NbSe2 (space group P63/mmc); LDA; energy of formation: -0.92 eV per atom
In2GaAlSb4 (space group R3m); LDA (remark: doubtful: it includes the strain energy of another functional's geometry); energy of formation: -0.09 eV per atom
S1 Se1 Zn2 (space group Cm); PET-OMat-S+D3(BJ) (machine-learned potential); energy of formation: -0.76 eV per atom
Ta3TiC4 (space group C2/m); PET-OMat-S (machine-learned potential); energy of formation: -0.74 eV per atom
O4 Ru1 W1 (space group Pmmm); PBE; energy of formation: -1.48 eV per atom
Nb1 P1 (space group P6_3/mmc); PBE (remark: doubtful: it includes the strain energy of another functional's geometry); energy of formation: -0.80 eV per atom
Rh1 Ru3 (space group P-6m2); r2SCAN; energy of formation: 0.00 eV per atom
C2 N4 Nb1 Ta4 V1 (space group P3m1); BLYP (remark: doubtful: it includes the strain energy of another functional's geometry); energy of formation: -0.95 eV per atom